First-principles data

r2SCAN+rVV10 predicts that AgMo2AsS3 (Pm) has an average volume per atom of 20.2 Å³/atom.
r2SCAN+U, an upper bound predicts that Bi2CoMnO6 (R3) has a polarization switching barrier of 37.4 meV/atom.
r²SCAN gives Sc6MnNi (Imm2) an average volume per atom of 20.8 Å³/atom.
r²SCAN gives Li2CuF6 (P4_2/mnm) a theoretical density of 3.47 g/cc, an energy relative to competing phases of 31 meV/atom and a cohesive energy per atom of 3.52 eV/atom.